Calculated properties

When BAs (boron arsenide) (F-43m, #216) (under (110)[1-10] shear, all other stress components relaxed) is calculated with DFT (r2SCAN), the shortest B-As distance (among the unstrained crystal's neighbours, at the highest stress) is 2.09 Å and the longest B-As distance (among the unstrained crystal's neighbours, at the highest stress) is 2.16 Å.